Rh3W (No. 194), r2SCAN structure; PBEsol + Boltzmann transport with a constant mean free path (remark: the same calculation in r2SCAN missed its lab check); n_H(295 K) from the magnitude of the mean Hall coefficient: 5.85 ×10²² cm⁻³; μ_H(295 K) per nm of mean free path: 1.05 cm²/(V s)
HfO2 (hafnium(IV) oxide) (No. 14), baddeleyite structure, axes a < b < c, β = 100°, in tension along [001], other stresses relaxed; r2SCAN meta-GGA; ρv² of the slowest elastic wave at 7.2% elongation: 22.8 GPa